Simulation summary

According to GFN1-xTB (tight binding), ordered Sn0.1Ge0.7Si0.2 (R3m) (+2.25% isotropic strain within the (0001) plane) has a density of states within about 0.2 eV of the Fermi level of 0.058 states/eV per atom, an energy relative to the unstrained cell of 9.205 meV/atom and a mean in-plane stress, positive in tension of 2.562 GPa.
At the LDA (VWN) level, SrGa2Sn2 (Imm2) shows a density of states within about 0.2 eV of the Fermi level of 0.415 states/eV per atom.
At the PBEsol level, VTaTiSi6 (P2) (+2% isotropic strain within the (100) plane) shows a density of states within about 0.2 eV of the Fermi level of 0.317 states/eV per atom, an energy relative to the unstrained cell of 14.70 meV/atom and a mean in-plane stress, positive in tension of 8.471 GPa.
At the optB88-vdW level, ordered SnCd0.5Zn0.5O2 (P4/mmm) shows a density of states within about 0.2 eV of the Fermi level of 0.182 states/eV per atom.
At the PBEsol level, WMoO5 (Amm2) (cell parameters taken from TiWO5) shows a density of states within about 0.2 eV of the Fermi level of 0.435 states/eV per atom.
According to PBEsol, TiS2 (P-3m1) has a density of states within about 0.2 eV of the Fermi level of 0.195 states/eV per atom and a mean Fermi velocity of 3.495 10⁵ m/s.
According to PBEsol, Ga2TaScAs2 (F222) has a density of states within about 0.2 eV of the Fermi level of 0.399 states/eV per atom.
According to r²SCAN+rVV10, CuRh (Cmmm) has a density of states within about 0.2 eV of the Fermi level of 1.207 states/eV per atom and a mean Fermi velocity of 3.640 10⁵ m/s.
According to PBEsol, CoMnB4 (Pmm2) has a density of states within about 0.2 eV of the Fermi level of 0.265 states/eV per atom.
At the LAK level, La2MoN2O2 (P-6m2) shows a density of states within about 0.2 eV of the Fermi level of 0.121 states/eV per atom and a largest spin moment on one atom of 1.308 μB.
According to PBE, AuY (Pm-3m) (cell parameters taken from YCu) has a density of states within about 0.2 eV of the Fermi level of 0.622 states/eV per atom and a mean Fermi velocity of 6.150 10⁵ m/s.
According to MS2, rock-salt InN (Fm-3m) has a density of states within about 0.2 eV of the Fermi level of 0.020 states/eV per atom.
According to PBE, LaB6 (Pm-3m) has a density of states within about 0.2 eV of the Fermi level of 0.131 states/eV per atom.
At the r²SCAN level, AlNiAg2 (P3m1) (at p = 2.5 GPa) shows a density of states within about 0.2 eV of the Fermi level of 0.469 states/eV per atom.
According to PBEsol, CoFe4 (Fmmm) (+1% isotropic strain within the (001) plane) (remark: doubtful) has a density of states within about 0.2 eV of the Fermi level of 0.829 states/eV per atom.
According to PBEsol, Sn2Ir (Fm-3m) has a density of states within about 0.2 eV of the Fermi level of 0.428 states/eV per atom and a mean Fermi velocity of 7.670 10⁵ m/s.